Calculated properties

Within harmonic transition-state theory on rev-vdW-DF2, Mo(N(CH₃)₂)4(ads) → Mo(CH₃NCH₂)(N(CH₃)₂)3(ads) + H(ads) on the Mo(321) surface precovered with 10.8 NH per nm² (lateral cell area: 1.67 nm²) (remark: this method missed its lab check on clean surfaces' barriers; may be too fast, as any rise to the separated fragments isn't counted) is found to have a log10(k_f/s⁻¹) at 200 °C of 4.3, a log10(k_f/s⁻¹) at 300 °C of 5.6, a log10(k_f/s⁻¹) at 400 °C of 6.5 and a base-10 logarithm of the reaction probability per incident gas molecule at 300 °C, if not blocked by the layer of -6.5.
RuO(C₆H₆)(a) → RuO(a) + C₆H₆(a) on the ruthenium (0001) surface was studied in harmonic transition-state theory on r²SCAN+rVV10//rev-vdW-DF2 (remark: the same calculation in rev-vdW-DF2 missed its lab check on barriers; an adsorbate's ring lies on the surface, and has nearly left its metal), where its log10(k_f/s⁻¹) at 200 °C equals 9.9, its log10(k_f/s⁻¹) at 300 °C equals 10.4 and its log10(k_f/s⁻¹) at 400 °C equals 10.8.
Within harmonic transition-state theory on rev-vdW-DF2, the bond-breaking step CH₃CH₂OH* → CH₃CHOH* + H* on chlorine-precovered iridium (111), 7.8 Cl nm⁻² (lateral cell area: 1.03 nm²) (remark: this method missed its lab check on clean surfaces' barriers; the layer rearranges into a higher form than its reference, and a lower one may exist; the search may have missed a lower arrangement of the layer; the barrier may be too low, as DFT didn't follow the whole path) is found to have a log10(k_f/s⁻¹) at 200 °C of 3.5, a log10(k_f/s⁻¹) at 300 °C of 5.1 and a log10(k_f/s⁻¹) at 400 °C of 6.2.
Within harmonic transition-state theory on optB88-vdW//rev-vdW-DF2, the reaction Rh(acac)(cod)* → Rh(cyclo[CCH2CH2CHCHCH2CH2CH])(acac)* + H* on Rh(211) precovered with 7.9 O per nm² (1.78 nm² cell, acac: acetylacetonate, cod: 1,5-cyclooctadiene) (remark: the same calculation in rev-vdW-DF2 missed its lab check on clean surfaces' barriers; the surface itself rearranges; may be too fast, as any rise to the separated fragments isn't counted) is found to have a log10(k_f/s⁻¹) at 200 °C of 2.5, a log10(k_f/s⁻¹) at 300 °C of 4.3 and a log10(k_f/s⁻¹) at 400 °C of 5.5.